First-principles data

Crystal & Symmetry & Functional & Remark & Result \\
\hline
ZrAuGa & F-43m & GGA-PBEsol & doubtful & ε$_∞$ (isotropic average) 22.68; zero-frequency electronic refractive index (directional average) 4.763 \\
tetragonal CsILi$_2$Te & No. 107 & GGA-PBEsol & - & compression modulus 15 GPa \\